Calculated properties

Crystal; Case; Method; Remark; Electric quadrupole coupling constant C_Q of the O-17 nucleus [MHz]; Electric field gradient asymmetry parameter
amorphous phase of In-Ga-Zn-O with 1:2:1 cation stoichiometry; "O atom (bonded to 1 In, 1 Ga and 1 Zn; 3.20 Å from the defect) at interstitial H (charge -1; as a hydroxyl; nearest metals Zn at 2.2 Å, Ga at 2.2 Å, In at 2.7 Å, Zn at 2.8 Å and Ga at 3.1 Å)"; r2SCAN; "such values missed their lab check; a learned potential made the glass; metals trap two of the electrons, and in HSE06 such forms are almost never as stable as charge +1"; 4.88; 0.47